We ran RPBE on Zr$_{2}$TiPdSi$_{4}$ in Pm (remark: doubtful: it includes the strain energy of another functional's geometry) and found that its E$_{form}$ is -0.6 eV/atom. When BaSr$_{3}$O$_{2}$I$_{4}$ in Cm is calculated with MACE-MPA-0 (machine-learned potential), the E$_{form}$ is -2.3 eV/atom. We ran PBEsol on La$_{2}$Ni$_{4}$Zn$_{3}$Ge$_{3}$ in P6/mmm and found that its E$_{form}$ is -0.5 eV/atom. We ran PBEsol on Na$_{4}$BaS$_{2}$I$_{2}$ in P4/mmm and found that its E$_{form}$ is -1.3 eV/atom. When W$_{3}$MoTe$_{8}$ in Pm is calculated with PBE+D3(BJ), the E$_{form}$ is -0.1 eV/atom. When ZrSiC2 in P63mc is calculated with SevenNet-0 (machine-learned potential), the E$_{form}$ is -0.1 eV/atom. When ZrTiN2O in Cc is calculated with PBEsol (remark: doubtful: it includes the strain energy of another functional's geometry), the E$_{form}$ is -2.1 eV/atom. When TaVNb$_{2}$Se$_{10}$ in Pm is calculated with PBE (remark: doubtful: it includes the strain energy of another functional's geometry), the E$_{form}$ is -0.4 eV/atom. We ran PBEsol on Ru$_{2}$GaP in P2$_{1}$ (remark: doubtful: it includes the strain energy of another functional's geometry) and found that its E$_{form}$ is -0.4 eV/atom. When a two-dimensional structure of Sn$_{2}$Ge$_{2}$SSe$_{3}$ in Pm (1 layer) is calculated with PW91 (remark: doubtful: it includes the strain energy of another functional's geometry), the E$_{form}$ is -0.3 eV/atom. When Fe3Co in Immm is calculated with LDA (remark: doubtful: it includes the strain energy of another functional's geometry), the E$_{form}$ is 0.0 eV/atom. We ran PBEsol on Li$_{3}$TlTe$_{3}$ in Pm$\bar{3}$m and found that its E$_{form}$ is -0.5 eV/atom. We ran LDA on perovskite MgGeO3 in Pnma and found that its E$_{form}$ is -2.4 eV/atom. Experimentally, MgGeO3 (phase not stated) has a formation enthalpy of -1208.3 kJ/mol (298 K). We ran RPBE on TiCo$_{2}$Hg in Fm$\bar{3}$m (remark: doubtful: it includes the strain energy of another functional's geometry) and found that its E$_{form}$ is -0.1 eV/atom. When GeSiO$_{4}$ in P2 is calculated with PBEsol, the E$_{form}$ is -2.2 eV/atom. When InGaPAs in R3m is calculated with PBE+D3(BJ) (remark: doubtful: it includes the strain energy of another functional's geometry), the E$_{form}$ is -0.2 eV/atom. We ran LDA on TaNb$_{2}$CN$_{2}$ in Immm and found that its E$_{form}$ is -1.2 eV/atom. When Ti3Ta2Ru5 in P2/m is calculated with BLYP, the E$_{form}$ is -0.6 eV/atom. We ran PBEsol on CuPt-ordered InGaAs$_{2}$ in R3m and found that its E$_{form}$ is -0.2 eV/atom. We ran WC on Ga$_{3}$Al$_{2}$InN$_{6}$ in P31m and found that its E$_{form}$ is -0.9 eV/atom. When Ge$_{8}$SnSi in Cm is calculated with PBEsol, the E$_{form}$ is 0.0 eV/atom. We ran MACE-MPA-0 (machine-learned potential) on MnFeNi in I4mm and found that its E$_{form}$ is 0.0 eV/atom. We ran PBE on IrNiGe$_{2}$ in Pmn2$_{1}$ and found that its E$_{form}$ is -0.3 eV/atom. When ZnSiN$_{2}$ (zinc silicon nitride) in R3m is calculated with LDA, the E$_{form}$ is -0.8 eV/atom. When Ag$_{2}$Ni$_{3}$Sn$_{2}$ in C2/m is calculated with PBE (remark: doubtful: it includes the strain energy of another functional's geometry), the E$_{form}$ is 0.1 eV/atom. We ran PBE on Rh$_{3}$Ir in Pmm2 and found that its E$_{form}$ is 0.0 eV/atom. We ran r²SCAN on Cs$_{3}$As$_{2}$I$_{9}$ in P$\bar{3}$m1 and found that its E$_{form}$ is -1.1 eV/atom. We ran SCAN on KB$_{3}$H$_{3}$ in Fm$\bar{3}$m and found that its E$_{form}$ is -0.4 eV/atom. When Pt$_{4}$O$_{4}$SeS$_{3}$ in P3m1 is calculated with LDA (remark: doubtful: it includes the strain energy of another functional's geometry), the E$_{form}$ is -0.5 eV/atom. We ran r²SCAN on InAl2P2As in P3m1 (remark: doubtful: it includes the strain energy of another functional's geometry) and found that its E$_{form}$ is -0.6 eV/atom. We ran PBE on ScGaAl$_{2}$O$_{6}$ in R3 (remark: doubtful: it includes the strain energy of another functional's geometry) and found that its E$_{form}$ is -2.8 eV/atom. When Cd$_{4}$Te$_{3}$Se in P$\bar{4}$3m is calculated with BLYP, the E$_{form}$ is -0.5 eV/atom.